DFT results

Crystal  Symmetry  System  Functional  Result
monoclinic NaHS  P21/m  neutral H self-interstitial (H_i), supercell of 36 atoms  WC  theoretical largest spacing between adjacent energy levels near the Fermi level 1.869 eV; theoretical energy gap between occupied and unoccupied states 0.298 eV
Cu3Au-type La3In  -  neutral vacancy on the La sublattice (V_La), supercell of 32 atoms  r2SCAN  DOS within ~0.4 eV of EF 1.176 states/eV per atom